CsScCdS3 (space group Cmcm) by r²SCAN -> conduction-band effective mass 1.49 m0
InCl (space group Fm-3m) by GGA-PBEsol -> conduction-band effective mass 0.25 m0
GaAlSeS (space group P3m1) by MGGAC -> conduction-band effective mass 0.60 m0
Pb2Mg2Sn2Te3Se3 (space group Pc), 2 + 2 superlattice by GGA-PBEsol (remark: doubtful: the gap is so narrow that the bands may be inverted) -> conduction-band effective mass 0.25 m0
Ca2PN3 (space group Cmc2_1) by LMBJ -> conduction-band effective mass 0.97 m0
Ba3STeSe (space group P2/m), 1 + 1 superlattice by r²SCAN (remark: doubtful) -> conduction-band effective mass 0.41 m0
Ca2SiGeO6 (space group Fm-3m), periodic 1/1 multilayer by GGA-PBEsol -> conduction-band effective mass 0.30 m0
wolframite-type MgWO4 (space group P2/c) by r²SCAN -> conduction-band effective mass 2.25 m0
CdSiAsP (space group P-4), periodic 2/2 multilayer by r²SCAN -> conduction-band effective mass 0.37 m0
K6OS2 (space group P-3m1) by mBJ -> conduction-band effective mass 0.48 m0
HgCN2 (space group R-3m) by GGA-PBEsol -> conduction-band effective mass 0.51 m0
LiLuPdSi (space group F-43m) by GGA-PBEsol -> conduction-band effective mass 0.44 m0